With HISS, we obtain for tetragonal CaBa8 (I4/mmm) a density of states within about 0.2 eV of the Fermi level of 1.138 states/eV per atom.
With r²SCAN, we obtain for a neutral aluminum vacancy in orthorhombic AlZnLa (Pnma) (24-atom host supercell) a mean outward shift of the defect site's first shell of neighbours of 0.007 Å and a largest shift of a host atom of 0.256 Å.
With PBEsol, we obtain for a (10-10)-oriented surface of hexagonal In3Pd2PtY3 (P-62m) (d_slab = 6.6 Å) a work function of 3.2 eV.
With r²SCAN, we obtain for the (001) surface of MoIr2 (I41/amd) (11.5 Å film) a surface energy of 3.5 J/m².
With PBEsol, we obtain for a (11-20)-oriented surface of trigonal Zn2MgSrGe2 (P-3m1) (d_slab = 8.6 Å) a work function of 3.3 eV.
With HSE06, we obtain for a (110) film of BaPdS2 (about 11 Å thick, with Sr for the outermost Ba) an ionization energy of 4.6 eV.
With r²SCAN, we obtain for bismuth substituting for selenium in monoclinic Zn2Hg2S3Se (Cm) (site fraction 1/4) a lattice constant a of 15.16 Å, a lattice constant b of 4.027 Å, a lattice constant c of 7.050 Å, a mean distance from the doped site to its 4 nearest neighbours of 2.688 Å and a change in volume per atom of 1.892 %.
With HSE06, we obtain for a neutral sulfur vacancy (site 4 of 4) in monoclinic ZnSn2PbS4 (Cm) (32-site supercell, all Δμ = 0 relative to the elemental phases) a formation energy of 2.3 eV.